Task: estimate the DFT-PBEsol result for randomly placed Si vacancies in Ni3Si (Pm-3m) (5.8 per 100 lattice sites, or 23% of the Si sites, begun with parallel moments).
Answer: average magnitude of the atomic magnetic moments 0.16 μB and max. abs. site magnetic moment 0.65 μB

Q: What does DFT-PBEsol give for random substitution of nickel by aluminum in cubic trinickel aluminide (Pm-3m) (12.0 per 100 lattice sites, or 16% of the Ni sites, begun with parallel moments) (remark: any ferromagnetism of this host is weak, and may not be real)?
A: The average magnitude of the atomic magnetic moments is 0.00 μB and the max. abs. site magnetic moment is 0.00 μB.